{"compound": "RhSi", "space_group": "Pnma", "system": "Oᵢ migration", "method": "PBEsol on rescaled r2SCAN geometries", "remark": "not checked against measurements", "activation barrier for 3D migration neglecting zero-point vibrational energy [eV]": 1.43, "energy barrier to diffusion in 3D with zero-point vibrational energy from r2SCAN [eV]": 1.40}
{"compound": "amorphous multicomponent oxide with In, Ga and Zn cations in a mole ratio of 3:1:2", "system": "In atom (bonded to 5 O; 3.74 Å from the defect) at an O vacancy holding two H (charge +2; as one H on metal and a hydroxyl; the missing O was bonded to 2 In and 1 Ga; nearest metals In at 2.1 Å, In at 2.4 Å, Ga at 2.4 Å, Ga at 3.2 Å and Zn at 3.5 Å)", "method": "r2SCAN", "remark": "such values missed their lab check, which had only other elements; a learned potential made the glass", "indium-115 quadrupolar coupling C_Q [MHz]": -365, "electric field gradient asymmetry parameter": 0.31}
{"compound": "first activated complex in the rupture of the Si–N linkage of Si(OH)₃-N(CH₃)₂ (cluster representing SiCN) by H2O with the participation of H₃PO₄ in the aqueous phase", "system": "3 further explicit waters, etchant at 1 mol/L, associative path; at this point: Si-O forms", "method": "ωB97M-V/SMD//B3LYP-D4", "Si-N Wiberg bond order (bond to the leaving group)": 0.49, "intrinsic atomic orbital (IAO) charge on the Si center [e]": 1.86, "IAO charge on the leaving N [e]": -0.48, "Si-O Wiberg bond order (forming bond)": 0.23}
{"compound": "Zr(SH)⁺(g) → Zr(g) + SH⁺(g)", "method": "ωB97M-V//ωB97X-D3(BJ)", "remark": "not checked against measurements; an atom's spin-orbit lowering may be too small", "energy of dissociation at 0 K [eV]": 7.50}
{"compound": "InGaZnO4", "space_group": "P2/m", "system": "Zn on Ga's site next to Zn on Ga's site, Ga and Zn ordered in rows, charge 0, spin 1, about C2h symmetry, nucleus: O with 1 Ga at 1.88 Å and 3 Zn at 1.95 to 2.20 Å, 2.8 Å from the atom with the most spin, mean of 4 alike", "method": "PBEsol on HSE06 geometries", "remark": "a mean over unlike nuclei or directions; not a gapped ground state in this method", "¹⁷O Fermi contact term [MHz]": 0.05, "anisotropic ¹⁷O hyperfine coupling constant b (A∥ = a + 2b) [MHz]": -0.30, "nuclear quadrupole coupling constant of ¹⁷O [MHz]": 3.12, "Voronoi spin population of the atom [electrons]": 0.043}
{"compound": "the gas-phase oxidative addition RhCl(PF3) + SiH2Cl2 → Rh(SiH2Cl)Cl2(PF3)", "method": "ωB97X-D3(BJ)", "Si–Cl distance in the product (broken bond) [Å]": 3.31, "Si-Cl Mayer BO (cleaved bond, product)": 0.00, "Rh–Si internuclear separation for the product's new bond [Å]": 2.25, "Rh–Si Mayer bond order in the product (new bond)": 1.01, "Rh–Cl internuclear separation for the product's new bond [Å]": 2.28, "Rh–Cl Mayer bond order in the product (new bond)": 0.96}
{"compound": "4H-SiC", "system": "Be_C, C k-site, spin moment 2 μB at q = +2, 3 μB at q = +1, not the ground-state structure at q = +2 but a metastable one", "method": "r2SCAN", "remark": "it has rearranged away from the named sites; one charge is never the lowest (negative U); one vibration describes it poorly; the carrier moves to other atoms on the way, and a lower barrier may exist; the carrier changes its orbital on the way; such barriers missed their lab check, and real ones can be far lower", "classical barrier for electron capture at charge state +2 (configuration-coordinate diagram) [eV]": 2.02, "activation barrier for capture of an electron at charge +2, Marcus model [eV]": 0.38}
{"compound": "N atom adsorbed on the clean Ti(0001) surface", "system": "at an adsorbate coverage of 0.84 per square nanometre", "method": "rev-vdW-DF2", "remark": "the program warned about an electronic state", "d_min(N_ads-Ti_surf) [Å]": 1.90}
{"compound": "reactant complex of the gas-phase reaction Ru(C6H6)(chd) + Si(O)(OSiH3)3 → Ru(cyclo[CH2CHCHCHCHCH])(C6H6) + Si(OH)(OSiH3)3", "system": "doublet; second reactant: a molecular model of a non-bridging oxygen, which is an Si-O radical; surface modeled: silica; chd: 1,3-cyclohexadiene", "method": "PW6B95-D3(BJ)//ωB97X-D3(BJ)", "remark": "not checked against measurements", "H(298 K) − ΣH(free reactants, 298 K) [kJ mol⁻¹]": -202.3}
{"compound": "amorphous In-Ga-Zn oxide (In:Ga:Zn = 10:1:1)", "system": "Ga atom (bonded to 4 O; 3.38 Å from the defect) at an O vacancy holding two H (charge 0; as two H on metals; the missing O was bonded to 3 In; nearest metals In at 1.7 Å, In at 2.3 Å, In at 2.3 Å, In at 3.1 Å and In at 3.6 Å)", "method": "r2SCAN", "remark": "not checked against measurements; a learned potential made the glass; with the core hole its sign may differ", "Ga 1s XPS binding energy shift (initial-state approximation) referenced to the mean of all Ga sites in the defect-free film [eV]": 0.31, "defect-induced initial-state shift in the Ga 1s binding energy of the same atom [eV]": 0.00}
{"compound": "Ne–Bi pair (neutral atoms, isolated)", "system": "lowest state found, E_int/V_nn, with V_nn the nuclear repulsion energy", "method": "scalar-relativistic r2SCAN", "remark": "not checked against measurements; lacks spin-orbit coupling, which matters here", "Coulomb screening factor for atoms 2.6 Å apart": 9.39e-05, "Coulomb screening factor for atoms 2.8 Å apart": 5.24e-05, "Coulomb screening factor for atoms 3 Å apart": 2.79e-05, "Coulomb screening factor for atoms 3.25 Å apart": 1.14e-05, "Coulomb screening factor for atoms 3.5 Å apart": 3.44e-06}
{"compound": "the gas-phase reaction MoF5(OiPr) → MoF5 + OiPr", "method": "r2SCAN-D4//PBE0-D3(BJ)", "remark": "not checked against measurements", "bond dissociation enthalpy at 298 K [kJ mol⁻¹]": 302.1}
{"compound": "Be-doped 180° (010) domain wall (Be on the Hf site) in the polar orthorhombic Pca2_1 phase of Hf₀.₅Zr₀.₅O₂", "system": "wall: locally Pbca with tetragonal pattern reversed and polar layers in register, cation order: alternating planes along c, charge: -2, defect position: (0, 0, 0) in nonpolar parent cell, wall area per defect: 53 Å², wall motion: O crosses cation plane", "method": "PBEsol on r2SCAN+rVV10 geometries", "remark": "not checked against measurements", "energy barrier for moving the defect-free domain wall over the same wall area [eV]": 0.729}
{"compound": "gaseous W(NH2)2", "system": "name: diamidotungsten", "method": "B2GP-PLYP-D3(BJ)//ωB97X-D3(BJ)", "remark": "not checked against measurements", "anion VDE [eV]": 0.79}
{"compound": "the gas-phase dissociative ionization e⁻ + SrH2 → SrH + H⁺ + 2 e⁻", "method": "ωB97M-V//ωB97X-D3(BJ)", "remark": "not checked against measurements", "thermochemical threshold at 0 K [eV]": 15.97}
{"compound": "first intermediate in the aqueous cleavage of the Si-N bond of Si(NH2)2F-NHSiH3 (a cluster model of silicon nitride) by water", "system": "1 further explicit water, in pure water, associative path; at this point: adduct", "method": "B3LYP-D4/C-PCM", "Si-N bond distance (bond to the leaving group) [Å]": 1.735, "new Si–O bond length [Å]": 1.682, "∠(new ligand–central atom–leaving group) [deg]": 119}